- (20-21)-oriented Ta4Fe2Al surface (P6/mmm): r²SCAN surface energy 2.78 J/m2
- (102)-oriented MnP-type PdSn surface: r²SCAN surface energy 1.06 J/m2
- (011)-oriented Sr5NiPd2Zn2 surface (Pnma), no spin: r²SCAN surface energy 0.63 J/m2
- CaIr2Be2 (I4/mmm), (101) surface: r²SCAN surface energy 1.42 J/m2
- (010)-oriented Zr3TaC4 surface (Cmmm): r²SCAN surface energy 1.68 J/m2
- (0001)-oriented GeSi5C6 surface (P31m): r2SCAN+rVV10 (remark: may be polar) surface energy 3.91 J/m2
- (21-30)-oriented SmMgCu surface (P-62m): r²SCAN surface energy 1.10 J/m2
- (113)-oriented Zn12Sn5Si7N24 surface (P1): r2SCAN+rVV10 (remark: may be polar) surface energy 2.11 J/m2
- (010)-oriented Ba3NiCu2 surface (Cmcm), no spin: r²SCAN surface energy 0.19 J/m2
- SrLaGaO4 (Cmcm), (100) surface: r²SCAN surface energy 1.15 J/m2
- CoNbO4 (I41md), (100) surface, no spin: r²SCAN surface energy 1.02 J/m2
- (02-21)-oriented PbGe51 surface (R3): r²SCAN (remark: may be polar) surface energy 1.15 J/m2
- (10-11)-oriented HfMoC2 surface (P6_3/mmc): r²SCAN surface energy 2.96 J/m2
- (001)-oriented Ni4(NO2)(NO3)7 surface (P1): r2SCAN+U+rVV10 surface energy 0.50 J/m2
- (001)-oriented Ba2ScIr2O2 surface (I4/mmm): r²SCAN surface energy 0.22 J/m2
- (100)-oriented LiHf2ZrRu2Ir3Al2Si surface (Imm2): r²SCAN surface energy 2.06 J/m2
- (001)-oriented Ca2PbSnTe4 surface (P4/mmm): r2SCAN+rVV10 surface energy 0.40 J/m2
- (310)-oriented Hf2ZrSi2 surface (P4/mbm): r²SCAN surface energy 2.23 J/m2
- (110)-oriented LiHg2InTe4 surface (I-42m): r2SCAN+rVV10 surface energy 0.34 J/m2
- (0001)-oriented Pt2In3 surface (P3m1): r²SCAN surface energy 0.96 J/m2
- (0001)-oriented ZnMoN2 surface (P6_3mc): r²SCAN surface energy 2.19 J/m2
- (100)-oriented Cu2CdSnSe2S2 surface (C2): r²SCAN surface energy 0.30 J/m2
- (10-10)-oriented SrIr2P2 surface (P3_221): r²SCAN (remark: may be polar) surface energy 1.28 J/m2
- (110)-oriented Th5Ag2Sb surface (I4/mcm): r2SCAN+rVV10 surface energy 1.35 J/m2
- (10-14)-oriented Fe4Co3 surface (R-3m): r²SCAN surface energy 2.77 J/m2
- (10-11)-oriented LaPdIn surface (P-62m): r²SCAN surface energy 1.10 J/m2
- (201)-oriented Si15C17 surface (P-42m): r²SCAN (remark: may be polar) surface energy 3.12 J/m2
- Na4Ag4GaAl7O16 (P1), (010) surface: r²SCAN surface energy 1.29 J/m2
- (310)-oriented Ta24Os5Ir3 surface (Im-3): PBEsol surface energy 3.30 J/m2
- (010)-oriented PtInSi4P3 surface (P1): PBEsol (remark: may be polar) surface energy 0.92 J/m2
- (001)-oriented CaLa3Hf2Ru2O12 surface (P1): r²SCAN surface energy 1.31 J/m2
- (011)-oriented Zn2Ni11O13 surface (Immm): r2SCAN+U surface energy 1.31 J/m2